Ir3Ni2Y (P6/mmm) was studied in r²SCAN, where its Y 4d partial density of states at the Fermi level per eV per Y atom equals 0.22, its Ni 3d partial density of states at the Fermi level per eV per Ni atom equals 0.66 and its Ir 5d partial density of states at the Fermi level per eV per Ir atom equals 0.89.

Within r²SCAN, Ca5RhAu4 (P4/mmm) is found to have an electronic density of states N(EF) with SO coupling of 0.51 per eV per atom.

Within r²SCAN, Ca2Ni3Ge (P63/mmc) is found to have a ρλ along the worst axis of 31.5 ×10⁻¹⁶ Ω m².

CuRh2Ta (P4/mmm) was studied in r²SCAN, where its reflectance at a wavelength of 450 nm equals 63 %, its reflectance at a wavelength of 550 nm equals 59 %, its reflectance at a wavelength of 633 nm equals 58 % and its reflectance at a wavelength of 650 nm equals 59 %.